Computed values

Li$_{3}$O$_{4}$Os in #13 by r2SCAN → mean Bader charge (Li) 0.90 e, mean Bader charge (Os) 2.25 e, mean Bader charge (O) -1.24 e
BaP$_{2}$Rh$_{3}$ in #12 by r2SCAN → mean Bader charge (Ba) 1.28 e, mean Bader charge (Rh) -0.23 e, mean Bader charge (P) -0.30 e
P$_{2}$RbS$_{6}$Sc in #43 by r2SCAN+rVV10 → mean Bader charge (Rb) 0.84 e, mean Bader charge (Sc) 1.87 e, mean Bader charge (P) 1.31 e, mean Bader charge (S) -0.89 e
BaCoSi$_{2}$ in #59 by r2SCAN → mean Bader charge (Ba) 1.11 e, mean Bader charge (Co) -0.82 e, mean Bader charge (Si) -0.14 e